Computed values

HSE06 ΔSCF on r²SCAN geometries predicts that an oxygen vacancy adjacent to a titanium vacancy (V_{O}–V_{Ti}) in rutile (TiO₂) (charge -2, atom: Ti with 5 O at 1.79 to 2.01 Å, 2.2 Å from the defect) (remark: such values missed their lab check, which had only other elements) has a Ti 2p core-level shift (CLS) referenced to the ideal bulk crystal of -0.44 eV.
r²SCAN + Boltzmann transport with a constant mean free path predicts that Cu2SnTe3 [Imm2] (r2SCAN structure, axes a < c < b) (remark: not checked against measurements; without dispersion, so weakly bound layers or chains may lie too far apart; its Fermi surface is small, so slight doping could change this greatly; it has a gap, or nearly one, in some functional, so may be no metal) has a transverse ordinary magnetoresistance Δρ/ρ_0 (three-axis mean, B × mean free path = 100 T·nm) of 3.7 %, a transverse ordinary magnetoresistance Δρ/ρ_0 (three-axis mean, B × mean free path = 1000 T·nm) of 160 %, a longitudinal orbital magnetoresistance Δρ/ρ at Bℓ = 100 T nm, averaged over three axes of 0.79 % and a longitudinal orbital magnetoresistance Δρ/ρ at Bℓ = 1000 T nm, averaged over three axes of 10 %.
DFT-PBEsol gives tetragonal KAu₄Sn₂ [No. 120] (r2SCAN structure) a ρ₀λ product along a (constant mean free path approximation) of 22.9 ×10⁻¹⁶ Ω m², a product of bulk resistivity and electron mean free path for current along c, with constant mean free path of 13.2 ×10⁻¹⁶ Ω m² and a ρ×λ figure of merit (constant mean free path, from the isotropic average of the conductivity tensor) of 18.4 ×10⁻¹⁶ Ω m².
transition-state theory with Eckart tunneling on r²SCAN-D4//ωB97X-D3(BJ) predicts that the gas-phase reaction HfCpCl3 + Si(OCH3)(OSiH3)3 → Hf(OSi(OSiH3)3)CpCl2 + CH3Cl (second reactant: a molecular model of a methoxy group; surface modeled: silica) (remark: not checked against measurements) has a log10(k_∞/cm³ molecule⁻¹ s⁻¹) at 100 °C of -42.4, a log10(k_∞/cm³ molecule⁻¹ s⁻¹) at 200 °C of -37.2, a log10(k_∞/cm³ molecule⁻¹ s⁻¹) at 300 °C of -33.8 and a log10(k_∞/cm³ molecule⁻¹ s⁻¹) at 400 °C of -31.3.
DFT-HSE06 gives near-interface Al_In after H addition in a stack of amorphous Al₂O₃ on (001)-oriented bixbyite In₂O₃ (1.1 Å into the bixbyite In2O3 from interface 1) (remark: one site in one model) a net spin magnetic moment in charge state +1 of 0.00 μ_B.
DFT-r2SCAN predicts that a Ga atom (bonded to 4 O; 3.94 Å from the defect) at an O vacancy holding two H (charge 0; as two H on metals; the missing O was bonded to 2 Ga and 1 Zn; nearest metals Ga at 1.7 Å, Ga at 1.9 Å, Zn at 3.4 Å, In at 3.9 Å and Ga at 4.1 Å) in underdense amorphous InGaZnO₄ of density 5.24 g/cm³ (remark: not checked against measurements; a learned potential made the glass; with the core hole its sign may differ) has a Ga 1s binding energy shift without final-state effects, relative to the Ga average in the defect-free film of 0.30 eV and a ΔE_B(Ga 1s, initial state) with respect to the same site in the defect-free cell of -0.02 eV.
HSE06 on r²SCAN geometries predicts that an In atom (bonded to 5 O; 3.66 Å from the defect) at an O vacancy holding one H (charge -1; as H on metal; the missing O was bonded to 4 Zn; nearest metals Zn at 1.1 Å, Zn at 1.6 Å, Zn at 2.2 Å, Zn at 3.2 Å and Zn at 3.3 Å) in a-InGaZnO (In:Ga:Zn = 1:1:4) (remark: such values missed their lab check, which had only other elements; a learned potential made the glass; metals trap two of the electrons, and in HSE06 such forms are almost never as stable as charge +1; includes a lasting rearrangement of the glass) has a nuclear quadrupole interaction constant C_Q(¹¹⁵In) of -255 MHz.
r²SCAN on HSE06 geometries predicts that a single vacancy adjacent to a hydrogen interstitial defect (V_{C}–Hᵢ) in cubic C [No. 227] (charge -2, spin 1/2, about Cs symmetry, nucleus: C with 1 H at 1.10 Å and 3 C at 1.51 to 1.52 Å, 2.71 Å from the atom with the most spin) (remark: in a test radical the isotropic part was over 25% off the all-electron value) has a ¹³C isotropic hyperfine parameter a_iso of -7.80 MHz and a dipolar part of the ¹³C hyperfine interaction, (A∥ − A_iso)/2 of -0.61 MHz.
DFT-PBEsol predicts that cubic zinc-blende Al₀.₈₃Sc₀.₁₇N with 4.17% of the cations substituted by In (stress-free, one quasi-random Al38Sc8In2N48 cell) (remark: not checked against measurements) has an energy relative to the wurtzite-type (B4) structure of 63.5 meV per formula unit.
PBEsol ΔSCF on r²SCAN+rVV10 geometries predicts that a C atom (bonded to H and C, and to 2 Ir of the surface; one of 2 alike) of intact adsorbed C2H2 on clean Ir(111) (coverage 0.98 per nm²) (remark: not checked against measurements) has a C 1s binding energy shift vs. C bound to H and C in gaseous C₂H₂, after adding the work function of the adsorbate-free surface of -1.95 eV.
r²SCAN+rVV10 predicts that the band of the Si-O stretch of O bonded to Hf and Si (mixed with the antisymmetric Hf-O stretch of O bonded to Hf and Si; Si-O stretch of OH bonded to Si; the lower in wavenumber of 2 such; one mode per cell) at the reacting site after the step O-H* + O-HfCl3* → (O)2HfCl2* + HCl (earlier: HfCl4 binds at O-H and loses Cl as HCl) on amorphous SiO₂ with a surface OH density of 4.1 nm⁻² (1.5 nm² cell) (remark: one small patch, and a learned potential made the glass; the product may have lower forms) has a mean bond distance of the stretching bonds of 1.616 Å, a longitudinal interatomic force constant (Cartesian IFC) of the bond of 24.8 eV/Å² and a weight of the assigned motion in the band of 39 %.
optB88-vdW//rev-vdW-DF2 gives the reaction MoO₂Cl₂* + SiCl₃* → MoO₂Cl* + SiCl₄* on the Si-terminated tetragonal MoSi₂(112) surface (remark: the same calculation in rev-vdW-DF2 missed its lab check; further bonds break past the saddle) a ΔE‡ from the separately adsorbed reactants of 1.60 eV.